DFT results

## Na2TlNpBr6 (#146)
r2SCAN+U results
magnetic moment: 0.40 μB per atom

## WMo2Te2Se4 (P3m1)
r2SCAN+rVV10 shifted to the HSE06 gap results
no(589 nm): 4.53
RI at 589 nm (along c): 3.47

## Ti2Rh5Pt (Pbam)
r2SCAN results
real dielectric function ε1(633 nm): 0.03
optical dielectric constant (imaginary part, 633 nm): 47

## AcIrAsO (#129)
r2SCAN results
real dielectric function ε1(633 nm): 8.1
optical dielectric constant (imaginary part, 633 nm): 4.0

## TaRu6In5 (#65)
r2SCAN results
maximum ρλ over the transport axes: 15.1 ×10⁻¹⁶ Ω m²

## NiCo2Se6 (#12)
r2SCAN+rVV10 results
L* (CIELAB colour): 76
CIE 1976 a* coordinate: -2
yellowness (b*): -1
chroma C*: 2

## Na2CaPd2O6 (#12)
r2SCAN results
average QTAIM atomic volume of Na: 8.4 Å3
average QTAIM atomic volume of Ca: 10.8 Å3
average QTAIM atomic volume of Pd: 11.5 Å3
average QTAIM atomic volume of O: 14.6 Å3

## Fr2SrP2O7 (#15)
r2SCAN results
P-site Vzz: 6.72 ×10²¹ V/m²
EFG asymmetry (P): 0.04